transition-state theory on r²SCAN+rVV10 predicts that the reaction InMe3 → C3H8In* + H* (by C-H scission, on the surface's metal atoms; InMe3 = trimethylindium) on bare TiN(100) surface (1.16 nm² supercell, gas pressure 10 Pa) (remark: this method missed its lab check on sticking probabilities; assumes that the H is carried off; with estimated vibrations) has a log10 of the site-normalized net reaction rate in s⁻¹ at 150 °C, with competing channels neglected of -7.4, a log10 of the site-normalized net reaction rate in s⁻¹ at 250 °C, with competing channels neglected of -4.3, a log10 of the site-normalized net reaction rate in s⁻¹ at 350 °C, with competing channels neglected of -3.8 and a log10 of the site-normalized net reaction rate in s⁻¹ at 450 °C, with competing channels neglected of -3.4. transition-state theory on optB88-vdW//r²SCAN+rVV10 gives the reaction SiMe3(NHSiMe3) → C6H18NSi2* + H* (by C-H scission; SiMe3(NHSiMe3) = hexamethyldisilazane) on bare (110) face of tungsten (1.13 nm² supercell, gas pressure 10 Pa) (remark: r2SCAN+rVV10 missed its lab check on sticking probabilities; assumes that the H is carried off) a log10 of the site-normalized net reaction rate in s⁻¹ at 150 °C, with competing channels neglected of 2.9, a log10 of the site-normalized net reaction rate in s⁻¹ at 250 °C, with competing channels neglected of 1.8, a log10 of the site-normalized net reaction rate in s⁻¹ at 350 °C, with competing channels neglected of 1.0 and a log10 of the site-normalized net reaction rate in s⁻¹ at 450 °C, with competing channels neglected of 0.5. transition-state theory on ωB97M-V//r²SCAN+rVV10 gives the reaction [C4H9S]* + MoO2Cl2 → Cl* + [C4H9S]MoO2Cl at a full inhibitor layer of butanethiol (bound by BuSH + OH* → C4H9S* + H2O; 3.3 per nm²), less one molecule per cell, on amorphous HfO2 with 6.7 OH per nm² (1.19 nm² cell, gas at 10 Pa) (remark: not checked against measurements; from a constrained structure, not a true saddle; one patch of a glass that a learned potential made; the constraint may raise the top; with estimated vibrations) a log10 of the site-normalized net reaction rate in s⁻¹ at 250 °C, with competing channels neglected of 3.6, a log10 of the site-normalized net reaction rate in s⁻¹ at 400 °C, with competing channels neglected of 3.8 and a log10 of the site-normalized net reaction rate in s⁻¹ at 550 °C, with competing channels neglected of 3.7. transition-state theory on r²SCAN+rVV10 predicts that the reaction Mo(CO)6 → Mo(CO)5* + CO at a full inhibitor layer of benzotriazole (bound by benzotriazole + OH* → C6H4N3* + H2O; 2.1 per nm²) on amorphous SiO2 with 4.1 OH per 100 Å² of surface (1.45 nm² supercell, gas pressure 10 Pa) (remark: not checked against measurements; one patch of a glass that a learned potential made; the slab has a lower form; with estimated vibrations) has a log10 of the site-normalized net reaction rate in s⁻¹ at 150 °C, with competing channels neglected of -9.0, a log10 of the site-normalized net reaction rate in s⁻¹ at 250 °C, with competing channels neglected of -7.4 and a log10 of the site-normalized net reaction rate in s⁻¹ at 350 °C, with competing channels neglected of -6.2. transition-state theory on r²SCAN+rVV10 gives the reaction Mo(CO)6 → MoC6O6* (in which the surface's Si-N bond parts) on a-Si3N4 surface at coverages of 4.3 nm⁻² for F and 4.3 nm⁻² for NH (1.16 nm² supercell, gas pressure 10 Pa) (remark: this method missed its lab check on sticking probabilities; its edge-sharing tetrahedra may be unusually reactive; one patch of a glass that a learned potential made; the slab has a lower form; with estimated vibrations) a log10 of the site-normalized net reaction rate in s⁻¹ at 150 °C, with competing channels neglected of -17.9, a log10 of the site-normalized net reaction rate in s⁻¹ at 250 °C, with competing channels neglected of -14.5, a log10 of the site-normalized net reaction rate in s⁻¹ at 350 °C, with competing channels neglected of -12.1 and a log10 of the site-normalized net reaction rate in s⁻¹ at 450 °C, with competing channels neglected of -10.5. transition-state theory on ωB97M-V//r²SCAN+rVV10 predicts that the reaction O-H* + MoO2Cl2 → O-MoO2Cl* + HCl at a full inhibitor layer of chlorotrimethylsilane (bound by SiMe3Cl + H* → SiC3H9* + HCl; 2.7 per nm²), less one molecule per cell, on amorphous Al2O3 with 7.2 OH per 100 Å² of surface (1.11 nm² supercell, gas pressure 10 Pa) (remark: not checked against measurements; one patch of a glass that a learned potential made; the slab has a lower form; with estimated vibrations) has a log10 of the site-normalized net reaction rate in s⁻¹ at 250 °C, with competing channels neglected of -0.7, a log10 of the site-normalized net reaction rate in s⁻¹ at 400 °C, with competing channels neglected of -0.7 and a log10 of the site-normalized net reaction rate in s⁻¹ at 550 °C, with competing channels neglected of -0.7. transition-state theory on r²SCAN+rVV10 predicts that the reaction C11H19O2* + H2 → Hthd + H* at a full inhibitor layer of 2,2,6,6-tetramethyl-3,5-heptanedione (enol) (bound by Hthd → C11H19O2* + ½ H2; 1.3 per nm²) on bare (111) face of copper (1.48 nm² supercell, gas pressure 10 Pa) (remark: this method missed its lab check on layers' densities and losses) has a log10 of the site-normalized net reaction rate in s⁻¹ at 150 °C, with competing channels neglected of -2.2, a log10 of the site-normalized net reaction rate in s⁻¹ at 250 °C, with competing channels neglected of -1.3, a log10 of the site-normalized net reaction rate in s⁻¹ at 350 °C, with competing channels neglected of -0.6 and a log10 of the site-normalized net reaction rate in s⁻¹ at 450 °C, with competing channels neglected of -0.1. transition-state theory on rev-vdW-DF2//r²SCAN+rVV10 predicts that the reaction MoOF4 → MoF4* + O* on bare (0001) face of ruthenium (1.01 nm² supercell, gas pressure 10 Pa) (remark: this method missed its lab check on sticking probabilities; a lower path may exist; a structure isn't fully relaxed; an unconfirmed saddle; its electronic state is in doubt; the adsorbed molecule has a nearly broken bond; the product can fall back, so it assumes a further step that takes 1 s; with estimated vibrations) has a log10 of the site-normalized net reaction rate in s⁻¹ at 150 °C, with competing channels neglected of -1.8, a log10 of the site-normalized net reaction rate in s⁻¹ at 250 °C, with competing channels neglected of -1.3, a log10 of the site-normalized net reaction rate in s⁻¹ at 350 °C, with competing channels neglected of -1.1 and a log10 of the site-normalized net reaction rate in s⁻¹ at 450 °C, with competing channels neglected of -2.1. transition-state theory on HSE06-D3(BJ)//r²SCAN+rVV10 predicts that the reaction [C5H5N]H* + HfCl4 → [C5H5N]HfCl3* + HCl at a full inhibitor layer of pyridine (bound by pyridine + H* → C5H6N*; 1.4 per nm²) on amorphous TiO2 with 4.1 OH per 100 Å² of surface (1.46 nm² supercell, gas pressure 10 Pa) (remark: not checked against measurements; a lower path may exist; an unconfirmed saddle; one patch of a glass that a learned potential made; the reference layer relaxed to a lower form; with estimated vibrations) has a log10 of the site-normalized net reaction rate in s⁻¹ at 150 °C, with competing channels neglected of -6.9, a log10 of the site-normalized net reaction rate in s⁻¹ at 250 °C, with competing channels neglected of -3.0 and a log10 of the site-normalized net reaction rate in s⁻¹ at 350 °C, with competing channels neglected of -0.6. transition-state theory on rev-vdW-DF2//r²SCAN+rVV10 gives the reaction [C5H13O2Si]* + Ru(tmm)(CO)3 → [C5H13O2Si]Ru(tmm)(CO)2* + CO (Ru(tmm)(CO)3 = tricarbonyl(trimethylenemethane)ruthenium) at a full inhibitor layer of trimethoxy(propyl)silane (bound by Si(nPr)(OMe)3 + H* → SiC5H13O2* + CH4O; 2.0 per nm²), less one molecule per cell, on amorphous WO3 surface bearing 4.1 OH groups per square nanometer, a model of the native oxide on W metal (1.46 nm² supercell, gas pressure 10 Pa) (remark: not checked against measurements; an unconfirmed saddle; one patch of a glass that a learned potential made; with estimated vibrations) a log10 of the site-normalized net reaction rate in s⁻¹ at 150 °C, with competing channels neglected of -16.3, a log10 of the site-normalized net reaction rate in s⁻¹ at 250 °C, with competing channels neglected of -13.4 and a log10 of the site-normalized net reaction rate in s⁻¹ at 350 °C, with competing channels neglected of -11.4.